Simulation summary

Formula; Space group; Case; Theory; Result
cubic Rh4LuCa; F-43m; wavelength: 633, thickness: 10; PBEsol; "mean absorption of a small sphere in water from 700 to 1350 nm 2.4 μm² per μm³; mean ε2 of the transitions between bands from 800 to 2500 nm 58.4"
hexagonal Zn3Ni2Y; P6/mmm; wavelength: 633, thickness: 10; PBEsol; "mean absorption of a small sphere in water from 700 to 1350 nm 5.3 μm² per μm³; mean ε2 of the transitions between bands from 800 to 2500 nm 27.1"
tetragonal Ga7Ni2Y2Ge; I4mm; -; r2SCAN; "mean absorption of a small sphere in water from 700 to 1350 nm 4.6 μm² per μm³; mean absorption of a small sphere in water from 400 to 700 nm 12.0 μm² per μm³"
tetragonal Pt2SrSb2; P4/nmm; -; r2SCAN; "mean absorption of a small sphere in water from 700 to 1350 nm 7.0 μm² per μm³; mean absorption of a small sphere in water from 400 to 700 nm 24.9 μm² per μm³"
tetragonal RhZr2; I4/mcm; -; r2SCAN+rVV10; "mean absorption of a small sphere in water from 700 to 1350 nm 4.4 μm² per μm³; mean absorption of a small sphere in water from 400 to 700 nm 13.9 μm² per μm³"
trigonal CuSb2Te2I; P-3m1; -; r2SCAN; "mean absorption of a small sphere in water from 700 to 1350 nm 6.8 μm² per μm³; mean absorption of a small sphere in water from 400 to 700 nm 10.1 μm² per μm³"
hexagonal Cd2PdSr6; P-62m; wavelength: 633, thickness: 10; PBEsol; "mean absorption of a small sphere in water from 700 to 1350 nm 6.5 μm² per μm³; mean ε2 of the transitions between bands from 800 to 2500 nm 34.5"
Nb2MoSn; P42/mmc; -; r2SCAN; "mean absorption of a small sphere in water from 700 to 1350 nm 3.6 μm² per μm³; mean absorption of a small sphere in water from 400 to 700 nm 9.5 μm² per μm³"
tetragonal Rh5RuSc2C; I4mm; -; r2SCAN; "mean absorption of a small sphere in water from 700 to 1350 nm 5.4 μm² per μm³; mean absorption of a small sphere in water from 400 to 700 nm 12.3 μm² per μm³"
orthorhombic In8CdNi2; Cmmm; -; r2SCAN; "mean absorption of a small sphere in water from 700 to 1350 nm 2.9 μm² per μm³; mean absorption of a small sphere in water from 400 to 700 nm 12.0 μm² per μm³"
hexagonal Sn3Pt2NiMg3; P-62m; -; r2SCAN; "mean absorption of a small sphere in water from 700 to 1350 nm 5.1 μm² per μm³; mean absorption of a small sphere in water from 400 to 700 nm 16.3 μm² per μm³"
orthorhombic PdRu2Zr3; Cmmm; wavelength: 633, thickness: 10; PBE; "mean absorption of a small sphere in water from 700 to 1350 nm 5.3 μm² per μm³; mean ε2 of the transitions between bands from 800 to 2500 nm 42.0"